Compound	Symmetry	Case	Method	Result
Cr₂NiSe₄	C2/m	(401̄) face, terminated by Se over Cr, Se and Ni	r2SCAN meta-GGA	moment within spheres of topmost atoms (Cr) 2.84 μB; moment within spheres of topmost atoms (Ni) 1.14 μB
ReCaBa₂O₆	P1̄	(100) face, terminated by a half layer of Ca over BaO₂	r2SCAN meta-GGA	moment within spheres of topmost atoms (Re) 0.35 μB
Ce₂NCl₃	Ibam	(011) face, terminated by Ce over Cl	r2SCAN+U	moment within spheres of topmost atoms (Ce) 0.91 μB
α-ferric oxide	-	(0001) face, terminated by Fe over 3 O	r2SCAN+U	moment within spheres of topmost atoms (Fe) 3.54 μB
C14 Fe₂Ti	-	(0001) face, terminated by a half layer of Fe over Ti	r2SCAN meta-GGA	moment within spheres of topmost atoms (Fe) 2.93 μB; moment within spheres of topmost atoms (Ti) 1.42 μB
CaMn(CO3)2	R-3	(0001) surface, ending in half a plane of Mn over CO3	r2SCAN+U	moment within spheres of topmost atoms (Mn) 4.01 μB
WCuO₃F₂	P2₁/m	(001) face, terminated by a half layer of Cu over 2 F	r2SCAN meta-GGA	moment within spheres of topmost atoms (Cu) 0.70 μB
NiAs-type vanadium phosphide	-	(101̄0) face, terminated by P over 2 V	r2SCAN meta-GGA	moment within spheres of topmost atoms (V) 1.36 μB